DFT results

* trigonal Ti$_{4}$S$_{2}$Se$_{3}$Te$_{3}$ (space group P3m1, no. 156), Br-for-Te substitution (Br$_\text{Te}$) (site 3 of 3), 1/9 substitution: PBE+D3(BJ) ΔE$_{sub}$ -1.2 eV
* cubic SnSi$_{3}$Ge$_{4}$ (space group P$\bar{4}$3m, no. 215), Sb-for-Sn substitution (Sb$_\text{Sn}$), 1/4 substitution: SevenNet-l3i5 (machine-learned potential) ΔE$_{sub}$ 0.5 eV
* trigonal Al$_{4}$TeSe$_{2}$S (space group P3m1, no. 156), As-for-Se substitution (As$_\text{Se}$) (site 2 of 2), 1/8 substitution: PBE+D3(BJ) ΔE$_{sub}$ 1.7 eV
* monoclinic Co$_{3}$Ni$_{2}$Si$_{10}$ (space group C2/m, no. 12), Al-for-Co substitution (Al$_\text{Co}$) (site 2 of 2), 1/6 substitution: PET-OMat-S (machine-learned potential) ΔE$_{sub}$ 3.2 eV
* hexagonal La$_{2}$Si$_{3}$O$_{9}$ (space group P6$_{3}$/m, no. 176), Al-for-Si substitution (Al$_\text{Si}$), 1/6 substitution: LDA ΔE$_{sub}$ 2.5 eV
* trigonal Hf$_{2}$Se$_{3}$Te (space group P3m1, no. 156), S-for-Se substitution (S$_\text{Se}$) (site 3 of 3), 1/12 substitution: PET-MAD-S 1.6 (machine-learned potential) (remark: doubtful: it includes the strain energy of another functional's geometry) ΔE$_{sub}$ -0.4 eV
* orthorhombic Ba$_{2}$SnO$_{4}$ (barium orthostannate) (space group Pbam, no. 55), Ga-for-Sn substitution (Ga$_\text{Sn}$), 1/4 substitution: PBE ΔE$_{sub}$ 0.9 eV
* tetragonal Al$_{4}$PAs$_{2}$Sb (space group P$\bar{4}$2m, no. 111), N-for-P substitution (N$_\text{P}$), 1/8 substitution: r2SCAN ΔE$_{sub}$ 0.5 eV